Computed values

According to r²SCAN, the SrCu(11-20) surface (R-3m, rhombohedral) (8.5 Å thin film) has an average nearest-neighbor distance of 2.745 Å, a slab thickness d between the centres of the outermost atoms of 6.382 Å and a min. internuclear distance of 2.389 Å.
According to r²SCAN+rVV10, a sheet of PbSnTe2 (Amm2) (1 layer) has an average nearest-neighbor distance of 2.945 Å, a thickness between the outermost atoms of 3.152 Å and a length of lattice vector a of 4.577 Å.
According to r²SCAN, the V₃Al(110) surface (P4/mmm, tetragonal) (4.3 Å thin film) has an average nearest-neighbor distance of 2.470 Å, a slab thickness d between the centres of the outermost atoms of 3.226 Å and a min. internuclear distance of 2.387 Å.
At the GGA-PBEsol level, a (001)-oriented film of YZn₃ (thickness ≈ 10 Å, Li substituted for the outermost Zn) shows an average nearest-neighbor distance of 2.673 Å, a thickness between the outermost atoms of 9.383 Å and a distance from a substituted site to the nearest host atom in the film of 2.656 Å.
At the HSE level, the (11-20) surface of LaTlSeTe (R3m) (4.5 Å film) shows an average nearest-neighbor distance of 2.964 Å, a slab thickness d between the centres of the outermost atoms of 2.543 Å and a min. internuclear distance of 2.815 Å.
According to r²SCAN, the (001) surface of Rb2MnCu2Te4 (C2/m) (9.6 Å film) has an average nearest-neighbor distance of 2.846 Å, a slab thickness d between the centres of the outermost atoms of 6.721 Å and a min. internuclear distance of 2.556 Å.
At the r²SCAN level, the BaAuZn₂Si(100) surface (I4mm, tetragonal) (4.4 Å thin film) shows an average nearest-neighbor distance of 2.613 Å, a slab thickness d between the centres of the outermost atoms of 2.506 Å and a min. internuclear distance of 2.432 Å.
At the r²SCAN level, the (11-20) surface of Sc4Ag2ZnGa (R-3m) (11.8 Å film) shows an average nearest-neighbor distance of 2.854 Å, a slab thickness d between the centres of the outermost atoms of 9.738 Å and a min. internuclear distance of 2.761 Å.
According to r²SCAN, the LaScPd₂(110) surface (P4/mmm, tetragonal) (11.9 Å thin film) has an average nearest-neighbor distance of 2.810 Å, a slab thickness d between the centres of the outermost atoms of 10.31 Å and a min. internuclear distance of 2.660 Å.
According to r²SCAN, the Fe₅Co₄Pd(110) surface (P4/m, tetragonal) (9.0 Å thin film) has an average nearest-neighbor distance of 2.404 Å, a slab thickness d between the centres of the outermost atoms of 8.272 Å and a min. internuclear distance of 2.332 Å.
According to HSE06+D3, a nanosheet of SbS₂ (C2/m, monoclinic) (2 layers thick) has an average nearest-neighbor distance of 2.291 Å, a thickness between the outermost atoms of 7.641 Å and a mean interlayer distance of 5.216 Å.
At the r²SCAN level, the (100) surface of Co3Ga2Ge2 (Immm) (3.9 Å film) shows an average nearest-neighbor distance of 2.352 Å, a slab thickness d between the centres of the outermost atoms of 2.480 Å and a min. internuclear distance of 2.301 Å.
At the GGA-PBEsol level, a (110)-oriented film of Hf₂MnRh (thickness ≈ 9 Å, Ir substituted for the outermost Mn) shows an average nearest-neighbor distance of 2.698 Å, a thickness between the outermost atoms of 6.914 Å and a distance from a substituted site to the nearest host atom in the film of 2.663 Å.
According to r²SCAN, the Sc₃RhAl₃Sn₂(10-10) surface (P-62m, hexagonal) (12.0 Å thin film) has an average nearest-neighbor distance of 2.688 Å, a slab thickness d between the centres of the outermost atoms of 10.41 Å and a min. internuclear distance of 2.551 Å.
At the r²SCAN level, the HfRhGe(10-10) surface (P-62m, hexagonal) (11.3 Å thin film) shows an average nearest-neighbor distance of 2.601 Å, a slab thickness d between the centres of the outermost atoms of 10.10 Å and a min. internuclear distance of 2.487 Å.
According to r²SCAN, the (001) surface of Au3In2Bi2 (C2/m) (11.5 Å film) has an average nearest-neighbor distance of 2.820 Å, a slab thickness d between the centres of the outermost atoms of 9.951 Å and a min. internuclear distance of 2.781 Å.
According to r²SCAN, the La₅Au(110) surface (P4/mmm, tetragonal) (10.5 Å thin film) has an average nearest-neighbor distance of 3.323 Å, a slab thickness d between the centres of the outermost atoms of 8.099 Å and a min. internuclear distance of 3.079 Å.
At the GGA-PBEsol level, the KNaSmNbO₅(100) surface (P4/nmm, tetragonal) (5.6 Å thin film) shows an average nearest-neighbor distance of 2.076 Å, a slab thickness d between the centres of the outermost atoms of 4.609 Å and a min. internuclear distance of 1.833 Å.
At the r²SCAN level, the Sc₄RhCu₂Ga(10-10) surface (R-3m, rhombohedral) (6.6 Å thin film) shows an average nearest-neighbor distance of 2.663 Å, a slab thickness d between the centres of the outermost atoms of 5.354 Å and a min. internuclear distance of 2.512 Å.
At the r²SCAN+D3(BJ) level, a nanosheet of TiTe₂ (P6₃mc, hexagonal) (1-layer-thick film) shows an average nearest-neighbor distance of 2.768 Å, a thickness between the outermost atoms of 3.434 Å and a length of lattice vector a of 3.760 Å.
At the r²SCAN level, the (100) surface of WPt4Cu3 (I4/mmm) (3.9 Å film) shows an average nearest-neighbor distance of 2.507 Å, a slab thickness d between the centres of the outermost atoms of 2.764 Å and a min. internuclear distance of 2.438 Å.
At the r²SCAN level, the (101) surface of TiTa (P4/mmm) (10.3 Å film) shows an average nearest-neighbor distance of 2.688 Å, a slab thickness d between the centres of the outermost atoms of 9.248 Å and a min. internuclear distance of 2.623 Å.
According to GGA-PBEsol, the La₃GaSi(010) surface (P2₁/m, monoclinic) (9.7 Å thin film) has an average nearest-neighbor distance of 2.827 Å, a slab thickness d between the centres of the outermost atoms of 7.450 Å and a min. internuclear distance of 2.477 Å.
According to r²SCAN, the Sc₂CS(11-20) surface (P6₃/mmc, hexagonal) (3.4 Å thin film) has an average nearest-neighbor distance of 2.198 Å, a slab thickness d between the centres of the outermost atoms of 2.286 Å and a min. internuclear distance of 2.072 Å.
According to GGA-PBEsol, the (010) surface of Cu2NiO3 (Pmmn) (4.7 Å film) (remark: not the ground state) has an average nearest-neighbor distance of 1.979 Å, a slab thickness d between the centres of the outermost atoms of 2.837 Å and a min. internuclear distance of 1.974 Å.
At the GGA-PBEsol level, a (101)-oriented film of LaSc₅Zn₄ (~10 Å thick, indexed on the ordered crystal's axes, outermost Sc replaced by Zr) shows an average nearest-neighbor distance of 2.850 Å, a thickness between the outermost atoms of 8.964 Å and a distance from a substituted site to the nearest host atom in the film of 2.812 Å.
At the HSE level, the Cs₂KI₃(10-10) surface (P-3m1, trigonal) (13.6 Å thin film) shows an average nearest-neighbor distance of 3.630 Å, a slab thickness d between the centres of the outermost atoms of 13.35 Å and a min. internuclear distance of 3.431 Å.
According to r²SCAN, the Pd₃Ge₄(11-20) surface (R-3m, rhombohedral) (5.9 Å thin film) has an average nearest-neighbor distance of 2.481 Å, a slab thickness d between the centres of the outermost atoms of 4.259 Å and a min. internuclear distance of 2.446 Å.
According to r²SCAN, the YFe₄Sn₆(001) surface (I-42m, tetragonal) (9.4 Å thin film) has an average nearest-neighbor distance of 2.602 Å, a slab thickness d between the centres of the outermost atoms of 9.286 Å and a min. internuclear distance of 2.381 Å.
According to r²SCAN, the (110) surface of RuNi4 (I4/m) (7.9 Å film) has an average nearest-neighbor distance of 2.415 Å, a slab thickness d between the centres of the outermost atoms of 6.872 Å and a min. internuclear distance of 2.389 Å.
At the HSE06+D3 level, a sheet of SrI2 (R-3m) (1 layer) shows an average nearest-neighbor distance of 3.297 Å, a thickness between the outermost atoms of 3.590 Å and a length of lattice vector a of 4.789 Å.
At the r²SCAN+rVV10 level, a sheet of SnZnS2 (P63mc) (3 layers) shows an average nearest-neighbor distance of 2.430 Å, a thickness between the outermost atoms of 19.84 Å and a mean interlayer distance of 7.650 Å.